Relaxed structures from a DFT study of the reaction CCTBA → CO* + C11H10Co2O5* (dissociative adsorption) on bare Ir(111)

They can include metastable forms and reference structures, such as a clean host or a free molecule. Learned potentials proposed many of the starting structures, and made any amorphous part.

A slab (C12Co2H10Ir64O6), relaxed in r2SCAN+rVV10 with the first 32 atoms held:
94
Lattice="10.8437 0 0 -5.4218 9.3909 0 0 0 27.5" pbc="T T F"
Ir 0 1.565 6
Ir 2.711 1.565 6
Ir 5.422 1.565 6
Ir 8.133 1.565 6
Ir -1.355 3.913 6
Ir 1.355 3.913 6
Ir 4.066 3.913 6
Ir 6.777 3.913 6
Ir -2.711 6.261 6
Ir 0 6.261 6
Ir 2.711 6.261 6
Ir 5.422 6.261 6
Ir -4.066 8.608 6
Ir -1.355 8.608 6
Ir 1.355 8.608 6
Ir 4.066 8.608 6
Ir 1.355 0.783 8.213
Ir 4.066 0.783 8.213
Ir 6.777 0.783 8.213
Ir 9.488 0.783 8.213
Ir 0 3.13 8.213
Ir 2.711 3.13 8.213
Ir 5.422 3.13 8.213
Ir 8.133 3.13 8.213
Ir -1.356 5.478 8.213
Ir 1.355 5.478 8.213
Ir 4.066 5.478 8.213
Ir 6.777 5.478 8.213
Ir -2.711 7.826 8.213
Ir 0 7.826 8.213
Ir 2.711 7.826 8.213
Ir 5.422 7.826 8.213
Ir 2.708 0.003 10.395
Ir 5.419 0.001 10.393
Ir 8.131 0 10.39
Ir 10.841 0.001 10.392
Ir 1.352 2.348 10.394
Ir 4.064 2.349 10.394
Ir 6.775 2.35 10.391
Ir 9.485 2.349 10.389
Ir -0.003 4.697 10.393
Ir 2.709 4.697 10.392
Ir 5.42 4.698 10.39
Ir 8.13 4.697 10.392
Ir -1.357 7.044 10.394
Ir 1.354 7.044 10.392
Ir 4.065 7.044 10.39
Ir 6.774 7.044 10.391
Ir 0 1.563 12.569
Ir 2.712 1.565 12.572
Ir 5.424 1.564 12.569
Ir 8.13 1.564 12.565
Ir -1.355 3.913 12.57
Ir 1.358 3.915 12.569
Ir 4.068 3.915 12.568
Ir 6.776 3.912 12.569
Ir -2.712 6.262 12.569
Ir 0.001 6.261 12.569
Ir 2.714 6.259 12.568
Ir 5.423 6.26 12.57
Ir -4.067 8.606 12.569
Ir -1.354 8.608 12.569
Ir 1.357 8.609 12.568
Ir 4.066 8.607 12.569
H -0.238 1.637 15.317
H -1.265 3.925 15.304
H 8.994 0.942 15.517
O 2.698 1.819 15.558
H 7.964 3.263 15.578
O 0.536 6.126 15.674
C 9.863 1.325 16.061
C -1.977 3.62 16.081
C 2.209 2.658 16.166
C 0.923 5.206 16.235
H 10.287 0.505 16.644
H -2.234 4.501 16.674
C -1.389 2.497 16.949
Co 1.492 3.886 17.237
H 7.497 1.704 17.402
C -0.224 3.049 17.713
C 8.385 2.03 17.949
C 2.906 4.731 17.925
O -3.546 9.199 18.007
C 1.531 0.813 18.427
O 3.811 5.275 18.359
H 8.746 1.188 18.541
H 8.097 2.837 18.626
C 0.101 4.019 18.583
Co 0.993 2.378 19.1
H -0.32 4.846 19.133
C 2.298 2.917 20.191
C -0.141 1.84 20.32
O 3.127 3.276 20.889
O -0.871 1.509 21.133

A slab (C12Co2H10Ir64O6), relaxed in r2SCAN+rVV10 with the first 32 atoms held:
94
Lattice="10.8437 0 0 -5.4218 9.3909 0 0 0 27.5" pbc="T T F"
Ir 0 1.565 6
Ir 2.711 1.565 6
Ir 5.422 1.565 6
Ir 8.133 1.565 6
Ir -1.355 3.913 6
Ir 1.355 3.913 6
Ir 4.066 3.913 6
Ir 6.777 3.913 6
Ir -2.711 6.261 6
Ir 0 6.261 6
Ir 2.711 6.261 6
Ir 5.422 6.261 6
Ir -4.066 8.608 6
Ir -1.355 8.608 6
Ir 1.355 8.608 6
Ir 4.066 8.608 6
Ir 1.355 0.783 8.213
Ir 4.066 0.783 8.213
Ir 6.777 0.783 8.213
Ir 9.488 0.783 8.213
Ir 0 3.13 8.213
Ir 2.711 3.13 8.213
Ir 5.422 3.13 8.213
Ir 8.133 3.13 8.213
Ir -1.356 5.478 8.213
Ir 1.355 5.478 8.213
Ir 4.066 5.478 8.213
Ir 6.777 5.478 8.213
Ir -2.711 7.826 8.213
Ir 0 7.826 8.213
Ir 2.711 7.826 8.213
Ir 5.422 7.826 8.213
Ir 2.708 0 10.391
Ir 5.42 0 10.392
Ir 8.131 0.002 10.393
Ir 10.841 0.001 10.393
Ir 1.353 2.349 10.395
Ir 4.065 2.35 10.393
Ir 6.774 2.349 10.392
Ir 9.486 2.349 10.393
Ir -2.713 4.698 10.39
Ir -0.003 4.697 10.393
Ir 2.709 4.697 10.394
Ir 5.42 4.697 10.393
Ir -4.068 7.045 10.39
Ir -1.358 7.045 10.393
Ir 1.352 7.045 10.392
Ir 4.064 7.043 10.391
Ir 0 1.563 12.569
Ir 2.712 1.561 12.568
Ir 5.424 1.563 12.569
Ir 8.132 1.564 12.568
Ir -1.357 3.914 12.568
Ir 1.354 3.913 12.573
Ir 4.07 3.912 12.568
Ir 6.782 3.912 12.567
Ir -2.711 6.259 12.569
Ir 0.001 6.261 12.571
Ir 2.711 6.263 12.568
Ir 5.423 6.264 12.567
Ir -4.063 8.607 12.569
Ir -1.355 8.609 12.57
Ir 1.356 8.608 12.57
Ir 4.065 8.606 12.569
O 4.083 3.988 15.455
O -0.039 1.59 15.575
C 3.035 3.902 15.909
O -0.193 6.019 15.938
C 0.592 2.456 15.979
C 0.456 5.129 16.24
H 2.762 0.773 16.53
Co 1.476 3.753 16.751
H 4.689 2.239 17.307
C 2.591 0.473 17.567
H 1.535 0.223 17.687
H -2.241 8.965 17.759
O 4.808 5.628 18.174
C 4.5 1.898 18.325
C 2.148 2.783 18.329
H 5.097 0.999 18.493
C 3.021 1.58 18.543
C 0.899 3.235 18.533
C 3.771 5.249 18.466
H -0.055 2.942 18.942
Co 2.15 4.66 18.924
H 4.84 2.67 19.018
C 1.091 6.098 18.965
O 0.399 7.006 19.005
C 2.811 1.088 19.984
H 3.392 0.178 20.145
H 1.759 0.863 20.172
C 2.37 4.445 20.645
H 3.143 1.833 20.708
O 2.503 4.328 21.775

A slab (C12Co2H10Ir64O6), relaxed in r2SCAN+rVV10 with the first 32 atoms held:
94
Lattice="10.8437 0 0 -5.4218 9.3909 0 0 0 27.5" pbc="T T F"
Ir 0 1.565 6
Ir 2.711 1.565 6
Ir 5.422 1.565 6
Ir 8.133 1.565 6
Ir -1.356 3.913 6
Ir 1.356 3.913 6
Ir 4.066 3.913 6
Ir 6.777 3.913 6
Ir -2.711 6.261 6
Ir 0 6.261 6
Ir 2.711 6.261 6
Ir 5.422 6.261 6
Ir -4.066 8.608 6
Ir -1.356 8.608 6
Ir 1.356 8.608 6
Ir 4.066 8.608 6
Ir 1.356 0.783 8.214
Ir 4.066 0.783 8.214
Ir 6.777 0.783 8.214
Ir 9.488 0.783 8.214
Ir 0 3.13 8.214
Ir 2.711 3.13 8.214
Ir 5.422 3.13 8.214
Ir 8.133 3.13 8.214
Ir -1.356 5.478 8.214
Ir 1.356 5.478 8.214
Ir 4.066 5.478 8.214
Ir 6.777 5.478 8.214
Ir -2.711 7.826 8.214
Ir 0 7.826 8.214
Ir 2.711 7.826 8.214
Ir 5.422 7.826 8.214
Ir 2.708 0.002 10.393
Ir 5.418 0.002 10.392
Ir 8.13 0.001 10.393
Ir 10.841 0.002 10.39
Ir 1.352 2.349 10.392
Ir 4.064 2.348 10.392
Ir 6.776 2.349 10.393
Ir -1.357 2.35 10.395
Ir -0.002 4.696 10.393
Ir 2.71 4.697 10.393
Ir 5.418 4.697 10.392
Ir 8.131 4.696 10.393
Ir -4.068 7.046 10.391
Ir -1.358 7.044 10.391
Ir 1.355 7.045 10.394
Ir 4.064 7.045 10.393
Ir 0.002 1.564 12.57
Ir 2.711 1.567 12.572
Ir 5.423 1.567 12.57
Ir 8.132 1.564 12.57
Ir -1.355 3.913 12.572
Ir 1.357 3.911 12.569
Ir 4.069 3.911 12.569
Ir 6.776 3.912 12.569
Ir -2.712 6.261 12.566
Ir 0.002 6.261 12.567
Ir 2.713 6.26 12.57
Ir 5.426 6.26 12.568
Ir -4.067 8.607 12.569
Ir -1.356 8.608 12.569
Ir 1.357 8.608 12.571
Ir 4.069 8.61 12.569
H -1.269 7.33 15.339
H 1.1 8.21 15.387
H -1.796 9.013 15.495
O -1.313 4.221 15.592
O 2.995 6.169 15.602
H 5.992 0.474 15.698
C -1.532 8.111 16.058
C -0.478 4.707 16.206
C 2.081 5.868 16.225
C 0.833 8.918 16.179
H -2.42 7.788 16.605
H 1.711 9.081 16.808
C -0.364 8.405 16.995
Co 0.765 5.399 17.276
H 4.409 1.019 17.474
C 0.061 7.18 17.75
O 7.482 5.4 17.868
C 4.645 0.095 18.007
C 1.562 3.972 17.999
C -2.347 5.632 18.337
O 2.094 3.07 18.453
C 0.966 6.758 18.647
H -1.665 9.183 18.563
H 5.448 0.301 18.716
Co -0.767 6.001 19.084
H 1.803 7.094 19.239
C -0.394 4.618 20.149
C -1.244 7.146 20.319
O -0.135 3.738 20.828
O -1.541 7.88 21.143

A slab (C12Co2H10Ir64O6), relaxed in r2SCAN+rVV10 with the first 32 atoms held:
94
Lattice="10.8437 0 0 -5.4218 9.3909 0 0 0 27.5" pbc="T T F"
Ir 0 1.565 6
Ir 2.711 1.565 6
Ir 5.422 1.565 6
Ir 8.133 1.565 6
Ir -1.355 3.913 6
Ir 1.355 3.913 6
Ir 4.066 3.913 6
Ir 6.777 3.913 6
Ir -2.711 6.261 6
Ir 0 6.261 6
Ir 2.711 6.261 6
Ir 5.422 6.261 6
Ir -4.066 8.608 6
Ir -1.355 8.608 6
Ir 1.355 8.608 6
Ir 4.066 8.608 6
Ir 1.355 0.783 8.213
Ir 4.066 0.783 8.213
Ir 6.777 0.783 8.213
Ir 9.488 0.783 8.213
Ir 0 3.13 8.213
Ir 2.711 3.13 8.213
Ir 5.422 3.13 8.213
Ir 8.133 3.13 8.213
Ir -1.356 5.478 8.213
Ir 1.355 5.478 8.213
Ir 4.066 5.478 8.213
Ir 6.777 5.478 8.213
Ir -2.711 7.826 8.213
Ir 0 7.826 8.213
Ir 2.711 7.826 8.213
Ir 5.422 7.826 8.213
Ir -0.002 0.001 10.392
Ir 2.709 0.002 10.394
Ir 5.419 0.002 10.392
Ir 8.13 0 10.393
Ir 1.353 2.348 10.392
Ir 4.065 2.348 10.391
Ir 6.776 2.349 10.392
Ir 9.486 2.349 10.394
Ir -0.004 4.697 10.393
Ir 2.709 4.697 10.391
Ir 5.419 4.698 10.391
Ir 8.129 4.698 10.392
Ir -1.359 7.044 10.39
Ir 1.354 7.045 10.394
Ir 4.063 7.044 10.394
Ir 6.775 7.045 10.389
Ir 0 1.564 12.57
Ir 2.713 1.564 12.57
Ir 5.425 1.564 12.568
Ir 8.132 1.564 12.57
Ir -1.355 3.913 12.57
Ir 1.355 3.914 12.566
Ir 4.069 3.913 12.566
Ir 6.775 3.912 12.568
Ir -2.711 6.262 12.568
Ir -0.001 6.261 12.569
Ir 2.712 6.26 12.571
Ir 5.425 6.259 12.569
Ir -4.066 8.605 12.569
Ir -1.353 8.606 12.57
Ir 1.356 8.609 12.57
Ir 4.067 8.609 12.57
H 2.631 2.797 15.332
H 2.998 1.063 15.377
H 0.201 2.025 15.357
O 2.701 5.98 15.587
H 0.613 0.334 15.656
O -1.613 4.116 15.661
C 2.834 1.952 15.997
C 0.424 1.295 16.142
C 1.885 5.476 16.213
C -0.68 4.364 16.276
H 3.762 2.155 16.536
H -0.458 1.193 16.779
C 1.663 1.717 16.947
Co 0.674 4.77 17.307
H -3.22 9.061 17.382
C 1.333 2.954 17.728
O 4.849 4.535 17.653
C 2.022 0.595 17.934
C -0.072 6.183 18.107
C 3.846 4.365 18.172
H 2.929 0.837 18.489
H 1.212 0.421 18.646
O -0.576 7.072 18.615
C 0.499 3.408 18.676
Co 2.291 4.089 19.008
H -0.309 3.103 19.322
C 2.067 5.504 20.071
C 2.769 2.928 20.227
O 1.912 6.414 20.743
O 3.068 2.181 21.039

A slab (C12Co2H10Ir64O6), relaxed in r2SCAN+rVV10 with the first 32 atoms held:
94
Lattice="10.8437 0 0 -5.4218 9.3909 0 0 0 27.5" pbc="T T F"
Ir 0 1.565 6
Ir 2.711 1.565 6
Ir 5.422 1.565 6
Ir 8.133 1.565 6
Ir -1.355 3.913 6
Ir 1.355 3.913 6
Ir 4.066 3.913 6
Ir 6.777 3.913 6
Ir -2.711 6.261 6
Ir 0 6.261 6
Ir 2.711 6.261 6
Ir 5.422 6.261 6
Ir -4.066 8.608 6
Ir -1.355 8.608 6
Ir 1.355 8.608 6
Ir 4.066 8.608 6
Ir 1.355 0.783 8.213
Ir 4.066 0.783 8.213
Ir 6.777 0.783 8.213
Ir 9.488 0.783 8.213
Ir 0 3.13 8.213
Ir 2.711 3.13 8.213
Ir 5.422 3.13 8.213
Ir 8.133 3.13 8.213
Ir -1.356 5.478 8.213
Ir 1.355 5.478 8.213
Ir 4.066 5.478 8.213
Ir 6.777 5.478 8.213
Ir -2.711 7.826 8.213
Ir 0 7.826 8.213
Ir 2.711 7.826 8.213
Ir 5.422 7.826 8.213
Ir -0.002 0.003 10.394
Ir 2.708 0.001 10.392
Ir 5.418 0.001 10.391
Ir 8.13 0.001 10.393
Ir 1.353 2.348 10.393
Ir 4.065 2.348 10.39
Ir 9.485 2.35 10.392
Ir 6.775 2.35 10.391
Ir -2.713 4.698 10.39
Ir -0.003 4.697 10.391
Ir 2.709 4.697 10.394
Ir 5.42 4.697 10.392
Ir -4.068 7.044 10.391
Ir -1.359 7.044 10.39
Ir 1.353 7.045 10.394
Ir 4.063 7.043 10.395
Ir 0 1.564 12.569
Ir 2.711 1.565 12.57
Ir 5.425 1.563 12.565
Ir 8.132 1.564 12.569
Ir -1.355 3.915 12.568
Ir 1.353 3.913 12.568
Ir 4.068 3.913 12.568
Ir 6.78 3.912 12.569
Ir -2.711 6.26 12.57
Ir -0.002 6.259 12.568
Ir 2.711 6.261 12.572
Ir 5.425 6.261 12.569
Ir -4.066 8.606 12.57
Ir -1.353 8.607 12.569
Ir 1.355 8.61 12.569
Ir 4.067 8.609 12.569
H 2.637 1.68 15.305
H 4.134 3.697 15.324
H 5.521 2.616 15.503
H 4 0.588 15.573
O 2.484 6.151 15.552
O -0.164 2.147 15.7
C 3.251 1.204 16.079
C 4.773 3.19 16.059
C 2.011 5.312 16.172
C 0.449 2.935 16.261
H 5.293 3.952 16.642
H 2.607 0.551 16.673
C 3.95 2.261 16.947
Co 1.321 4.082 17.257
H 5.596 0.934 17.391
C 2.905 3.008 17.718
C 4.882 1.551 17.942
O 4.69 6.428 17.939
C -0.111 4.872 17.975
O -1.033 5.366 18.433
C 3.992 5.642 18.385
H 5.445 2.274 18.533
H 4.319 0.906 18.619
C 1.914 2.818 18.605
Co 2.909 4.411 19.093
H 1.414 2.049 19.171
C 1.813 5.288 20.195
C 3.954 3.704 20.305
O 1.103 5.832 20.904
O 4.614 3.243 21.116

A slab (C12Co2H10Ir64O6), relaxed in r2SCAN+rVV10 with the first 32 atoms held:
94
Lattice="10.8437 0 0 -5.4218 9.3909 0 0 0 27.5" pbc="T T F"
Ir 0 1.565 6
Ir 2.711 1.565 6
Ir 5.422 1.565 6
Ir 8.133 1.565 6
Ir -1.355 3.913 6
Ir 1.355 3.913 6
Ir 4.066 3.913 6
Ir 6.777 3.913 6
Ir -2.711 6.261 6
Ir 0 6.261 6
Ir 2.711 6.261 6
Ir 5.422 6.261 6
Ir -4.066 8.608 6
Ir -1.355 8.608 6
Ir 1.355 8.608 6
Ir 4.066 8.608 6
Ir 1.355 0.783 8.213
Ir 4.066 0.783 8.213
Ir 6.777 0.783 8.213
Ir 9.488 0.783 8.213
Ir 0 3.13 8.213
Ir 2.711 3.13 8.213
Ir 5.422 3.13 8.213
Ir 8.133 3.13 8.213
Ir -1.356 5.478 8.213
Ir 1.355 5.478 8.213
Ir 4.066 5.478 8.213
Ir 6.777 5.478 8.213
Ir -2.711 7.826 8.213
Ir 0 7.826 8.213
Ir 2.711 7.826 8.213
Ir 5.422 7.826 8.213
Ir 2.708 0.001 10.391
Ir 5.42 0 10.392
Ir 8.131 0.002 10.393
Ir 10.841 0.001 10.393
Ir 1.353 2.349 10.395
Ir 4.064 2.349 10.393
Ir 6.774 2.349 10.392
Ir 9.486 2.349 10.393
Ir -2.713 4.698 10.39
Ir -0.003 4.697 10.393
Ir 2.709 4.697 10.394
Ir 5.42 4.697 10.393
Ir -4.068 7.045 10.39
Ir -1.358 7.045 10.393
Ir 1.352 7.045 10.392
Ir 4.064 7.044 10.391
Ir -0.001 1.563 12.569
Ir 2.712 1.562 12.569
Ir 5.424 1.563 12.568
Ir 8.131 1.565 12.568
Ir -1.357 3.914 12.567
Ir 1.354 3.914 12.573
Ir 4.069 3.913 12.568
Ir 6.781 3.912 12.567
Ir -2.712 6.26 12.569
Ir 0 6.261 12.571
Ir 2.711 6.264 12.568
Ir 5.423 6.263 12.567
Ir -4.065 8.607 12.57
Ir -1.355 8.61 12.572
Ir 1.356 8.608 12.57
Ir 4.066 8.606 12.569
O 4.096 3.975 15.485
O -0.035 1.609 15.599
C 3.043 3.905 15.931
O -0.19 6.04 15.895
C 0.593 2.478 16
C 0.461 5.155 16.209
H 2.652 0.744 16.678
Co 1.471 3.788 16.758
H 4.62 2.183 17.367
C 2.468 0.505 17.728
H 1.402 0.308 17.858
H -2.406 8.981 17.968
O 4.808 5.685 18.158
C 4.427 1.904 18.404
C 2.102 2.859 18.375
C 3.766 5.319 18.449
C 0.861 3.343 18.547
H 4.999 0.999 18.619
C 2.941 1.643 18.646
Co 2.135 4.757 18.907
C 1.092 6.207 18.903
O 0.404 7.119 18.926
H -0.105 3.086 18.954
H 4.795 2.702 19.052
C 2.726 1.231 20.111
H 3.275 0.308 20.312
H 1.669 1.056 20.318
C 2.338 4.596 20.637
H 3.092 1.997 20.795
O 2.46 4.521 21.772

A slab (C12Co2H10Ir64O6), relaxed in r2SCAN+rVV10 with the first 32 atoms held:
94
Lattice="10.8437 0 0 -5.4218 9.3909 0 0 0 27.5" pbc="T T F"
Ir 0 1.565 6
Ir 2.711 1.565 6
Ir 5.422 1.565 6
Ir 8.133 1.565 6
Ir -1.356 3.913 6
Ir 1.356 3.913 6
Ir 4.066 3.913 6
Ir 6.777 3.913 6
Ir -2.711 6.261 6
Ir 0 6.261 6
Ir 2.711 6.261 6
Ir 5.422 6.261 6
Ir -4.066 8.608 6
Ir -1.356 8.608 6
Ir 1.356 8.608 6
Ir 4.066 8.608 6
Ir 1.356 0.783 8.214
Ir 4.066 0.783 8.214
Ir 6.777 0.783 8.214
Ir 9.488 0.783 8.214
Ir 0 3.13 8.214
Ir 2.711 3.13 8.214
Ir 5.422 3.13 8.214
Ir 8.133 3.13 8.214
Ir -1.356 5.478 8.214
Ir 1.356 5.478 8.214
Ir 4.066 5.478 8.214
Ir 6.777 5.478 8.214
Ir -2.711 7.826 8.214
Ir 0 7.826 8.214
Ir 2.711 7.826 8.214
Ir 5.422 7.826 8.214
Ir -0.001 0.001 10.39
Ir 2.709 0.001 10.394
Ir 5.418 0.002 10.393
Ir 8.13 0 10.392
Ir 1.353 2.349 10.394
Ir 4.064 2.348 10.392
Ir 6.775 2.349 10.393
Ir 9.486 2.349 10.394
Ir -0.002 4.697 10.395
Ir 2.709 4.697 10.394
Ir 5.419 4.698 10.391
Ir 8.13 4.697 10.394
Ir -4.069 7.046 10.391
Ir -1.359 7.044 10.391
Ir 1.354 7.045 10.393
Ir 4.064 7.045 10.393
Ir 0.002 1.562 12.569
Ir 2.713 1.564 12.571
Ir 5.423 1.564 12.57
Ir 8.132 1.563 12.568
Ir -1.357 3.912 12.569
Ir 1.357 3.911 12.574
Ir 4.069 3.912 12.568
Ir 6.774 3.912 12.568
Ir -2.711 6.263 12.569
Ir -0.001 6.264 12.568
Ir 2.712 6.262 12.568
Ir 5.425 6.259 12.568
Ir -4.066 8.607 12.57
Ir -1.354 8.607 12.572
Ir 1.356 8.609 12.57
Ir 4.068 8.611 12.568
O -1.38 3.878 15.472
O 2.786 6.192 15.562
O 2.853 1.74 15.921
C -0.324 3.93 15.916
C 2.148 5.329 15.961
C 2.23 2.648 16.227
H -0.233 6.905 16.438
Co 1.247 4.048 16.74
C 0.013 7.282 17.433
H 1.066 7.57 17.445
H -2.039 5.426 17.494
H -0.587 8.177 17.614
O 8.816 2.15 18.164
C 0.59 5.039 18.311
C -1 2.547 18.466
C 1.843 4.597 18.508
C -1.776 5.866 18.457
C -0.294 6.237 18.518
H -2.384 6.762 18.594
Co 0.603 3.17 18.933
H 2.8 4.902 18.901
C 1.697 1.759 19.011
O 2.417 0.874 19.073
H -2.033 5.154 19.244
C 0.029 6.835 19.896
H 1.079 7.126 19.959
H -0.585 7.723 20.061
C 0.346 3.423 20.644
H -0.183 6.125 20.696
O 0.183 3.571 21.766

A slab (C12Co2H10Ir64O6), relaxed in r2SCAN+rVV10 with the first 32 atoms held:
94
Lattice="10.8437 0 0 -5.4218 9.3909 0 0 0 27.5" pbc="T T F"
Ir 0 1.565 6
Ir 2.711 1.565 6
Ir 5.422 1.565 6
Ir 8.133 1.565 6
Ir -1.355 3.913 6
Ir 1.355 3.913 6
Ir 4.066 3.913 6
Ir 6.777 3.913 6
Ir -2.711 6.261 6
Ir 0 6.261 6
Ir 2.711 6.261 6
Ir 5.422 6.261 6
Ir -4.066 8.608 6
Ir -1.355 8.608 6
Ir 1.355 8.608 6
Ir 4.066 8.608 6
Ir 1.355 0.783 8.213
Ir 4.066 0.783 8.213
Ir 6.777 0.783 8.213
Ir 9.488 0.783 8.213
Ir 0 3.13 8.213
Ir 2.711 3.13 8.213
Ir 5.422 3.13 8.213
Ir 8.133 3.13 8.213
Ir -1.356 5.478 8.213
Ir 1.355 5.478 8.213
Ir 4.066 5.478 8.213
Ir 6.777 5.478 8.213
Ir -2.711 7.826 8.213
Ir 0 7.826 8.213
Ir 2.711 7.826 8.213
Ir 5.422 7.826 8.213
Ir 2.706 0.005 10.381
Ir 10.841 0.002 10.381
Ir -1.35 2.367 10.38
Ir 1.355 2.357 10.377
Ir 4.053 2.368 10.382
Ir 6.772 2.354 10.379
Ir -2.701 4.699 10.386
Ir 0.015 4.697 10.422
Ir 2.695 4.699 10.414
Ir 5.405 4.697 10.386
Ir -4.066 7.043 10.386
Ir -1.334 7.03 10.418
Ir 1.354 7.036 10.407
Ir 4.049 7.036 10.4
Ir -0.006 9.386 10.378
Ir 2.704 9.387 10.378
Ir 4.088 8.645 12.544
Ir 1.334 8.67 12.541
Ir -0.046 1.546 12.593
Ir 2.736 1.548 12.615
Ir 5.414 1.573 12.561
Ir 8.125 1.574 12.557
Ir -1.408 3.92 12.568
Ir 4.11 3.926 12.574
Ir 6.775 3.915 12.564
Ir -2.733 6.26 12.561
Ir 5.441 6.261 12.558
Ir -4.064 8.578 12.554
Ir -1.369 8.641 12.555
Ir 1.363 3.928 12.701
Ir 2.741 6.294 12.713
Ir -0.027 6.273 12.796
C 1.316 2.281 13.973
C 2.686 6.942 14.591
C -0.132 6.61 14.728
Co 1.467 5.537 14.814
O 1.235 2.075 15.147
O 3.156 7.816 15.232
H -0.894 3.072 15.409
O -0.76 7.19 15.532
H -1.678 4.658 15.6
O 3.966 1.927 16.015
C -1.306 3.778 16.13
O 5.506 5.944 16.091
C 3.472 2.944 16.16
C 4.491 5.452 16.259
H 8.682 3.3 16.614
Co 2.937 4.612 16.604
C 0.955 4.823 16.602
C 1.606 5.978 16.718
H 1.559 6.966 17.149
C -0.273 4.16 17.2
H 0.633 2.176 17.335
H -1.239 6.061 17.666
C 0.137 2.9 17.976
C -0.912 5.158 18.179
C 3.164 4.418 18.329
H -0.761 2.439 18.394
H -1.78 4.694 18.655
H 0.798 3.153 18.807
H -0.204 5.438 18.963
O 3.31 4.331 19.459
